[sX-LDA] Li3AgCu2P2S8 (C2) (remark: doubtful: it includes the strain energy of another functional's geometry): mixing energy relative to Ag2CuPS4 and Li2CuPS4 in the Aem2 structure = 5.776 meV per atom